Calculated properties

Compound & Symmetry & Theory & Result \\
\hline
Zr$_{5}$GaSb$_{3}$ & P6$_{3}$/mcm & r2SCAN meta-GGA & density 7.78 g/cc; E$_{compound}$ − E$_{competing}$ phases -79 meV/atom; cohesive energy E$_{c}$ 5.20 eV per atom; DOS at E$_{F}$ 0.38 per eV per atom \\
AlV(BO$_{3}$)$_{2}$ & R$\bar{3}$ & r²SCAN+U & density 3.84 g/cc; E$_{compound}$ − E$_{competing}$ phases 0 meV/atom \\
Li$_{3}$Fe$_{4}$Se$_{4}$ & Cmm2 & r2SCAN meta-GGA & density 4.75 g/cc; E$_{compound}$ − E$_{competing}$ phases 240 meV/atom; cohesive energy E$_{c}$ 3.58 eV per atom; DOS at E$_{F}$ 0.11 per eV per atom \\
manganese(II) chromate & I4$_{1}$md & r²SCAN+U & density 5.05 g/cc; DOS at E$_{F}$ 0.11 per eV per atom \\
W$_{2}$Ir$_{3}$B$_{5}$ & Imm2 & r2SCAN meta-GGA & density 15.59 g/cc; E$_{compound}$ − E$_{competing}$ phases -61 meV/atom; cohesive energy E$_{c}$ 7.20 eV per atom; DOS at E$_{F}$ 0.27 per eV per atom \\
CoMnF$_{6}$ & R$\bar{3}$ & r2SCAN meta-GGA & density 4.12 g/cc; E$_{compound}$ − E$_{competing}$ phases -44 meV/atom; cohesive energy E$_{c}$ 4.20 eV per atom \\
Ca$_{7}$Fe$_{2}$O$_{10}$ & R$\bar{3}$m & r²SCAN+U & density 3.63 g/cc; E$_{compound}$ − E$_{competing}$ phases 33 meV/atom \\
CaGdAgS$_{3}$ & C2/c & r²SCAN+rVV10 & density 5.01 g/cc; E$_{compound}$ − E$_{competing}$ phases 22 meV/atom; cohesive energy E$_{c}$ 4.98 eV per atom \\
Co2FeGa & Pm-3m & DFT (PBE) & density 8.60 g/cc; E$_{compound}$ − E$_{competing}$ phases 37 meV/atom; cohesive energy E$_{c}$ 4.58 eV per atom; DOS at E$_{F}$ 0.24 per eV per atom \\
Cs2NaAuF6 & P4/mmm & r²SCAN+rVV10 & density 5.60 g/cc; E$_{compound}$ − E$_{competing}$ phases 27 meV/atom; cohesive energy E$_{c}$ 3.53 eV per atom \\
zirconium(I) chloride & R$\bar{3}$m & rev-vdW-DF2 & density 4.79 g/cc; DOS at E$_{F}$ 0.709 per eV per atom \\
Ba$_{2}$YAlSe$_{5}$ & P$\bar{1}$ & r²SCAN+rVV10 & density 4.97 g/cc; cohesive energy E$_{c}$ 4.94 eV per atom \\
O1-cobalt(IV) oxide & P$\bar{3}$m1 & r²SCAN+rVV10 & density 5.22 g/cc; E$_{compound}$ − E$_{competing}$ phases 120 meV/atom; cohesive energy E$_{c}$ 4.61 eV per atom \\
UMn$_{2}$P$_{2}$ & Pnma & r2SCAN meta-GGA & density 7.82 g/cc; E$_{compound}$ − E$_{competing}$ phases 64 meV/atom; cohesive energy E$_{c}$ 4.54 eV per atom; DOS at E$_{F}$ 0.45 per eV per atom \\
TiVO$_{3}$ & Pnma & DFT (PBE) & density 5.45 g/cc; E$_{compound}$ − E$_{competing}$ phases 189 meV/atom; cohesive energy E$_{c}$ 6.45 eV per atom; DOS at E$_{F}$ 0.59 per eV per atom \\
Rb$_{2}$AgFeCl$_{6}$ & Fm$\bar{3}$m & r²SCAN+U+rVV10 & density 3.56 g/cc; E$_{compound}$ − E$_{competing}$ phases -23 meV/atom \\